When Ru incorporated on the Co sublattice in CoSi (P213) is calculated with DFT-PBEsol (remark: not checked against measurements), the formation energy relative to the most stable Ru site in the extreme Co-rich limit, where a native defect has zero formation energy is 0.00 eV, the formation energy relative to the most stable Ru site in the extreme Si-rich limit, where a native defect has zero formation energy is 0.00 eV and the formation energy above that of the most favorable Ru site, for chemical potentials at the middle of their allowed range is 0.00 eV.